When an O atom (bonded to 3 In and 1 Zn at 2.13 to 2.20 Å) in InGaZnO₄ (amorphous, quench rate = 3 K/ps) (pristine, quenched model 5) is calculated with r2SCAN meta-GGA (remark: such values missed their lab check; a learned potential made the glass), the ¹⁷O quadrupolar coupling constant C_Q is -2.80 MHz and the electric-field-gradient (EFG) asymmetry η is 0.47.